Computed values

DD-r2SCAN gives Hf-site Zr neighboring the H interstitial in monoclinic HfO2 in P21/c (μ_tot(q = +1) = 0 μB, μ_tot(q = 0) = 1 μB) (remark: one charge is never the lowest (negative U); such values missed their lab check) a relaxation energy (charge +1, from the geometry of charge 0) of 1.01 eV, a Huang Rhys factor (charge +1, from the geometry of charge 0) of 21, an effective phonon energy (charge +1, along the +1/0 configuration coordinate) of 41 meV and an effective phonon energy (charge 0, along the +1/0 configuration coordinate) of 38 meV.